According to r2SCAN+rVV10, the H interstitial (H_i) in naldrettite (Pd2Sb) has an E_bind (single H interstitial) of -0.41 eV, a partial atomic volume of a single added H atom of 4.9 Å³ and a change in the cell's net magnetic moment due to a single hydrogen interstitial of 0.00 μB.

According to r²SCAN, the H interstitial (H_i) in CoRh18Zn10B8 [#127] has an E_bind (single H interstitial) of -0.24 eV, a partial atomic volume of a single added H atom of 3.4 Å³ and a change in the cell's net magnetic moment due to a single hydrogen interstitial of 0.10 μB.

According to r²SCAN, the H interstitial (H_i) in CuZn3 [#194] has an E_bind (single H interstitial) of -0.94 eV, a partial atomic volume of a single added H atom of 5.7 Å³ and a change in the cell's net magnetic moment due to a single hydrogen interstitial of 0.00 μB.

According to revTPSS, the H interstitial (H_i) in HfZrN2 [#166] has an E_bind (single H interstitial) of -1.40 eV, a partial atomic volume of a single added H atom of 3.0 Å³ and a change in the cell's net magnetic moment due to a single hydrogen interstitial of 0.00 μB.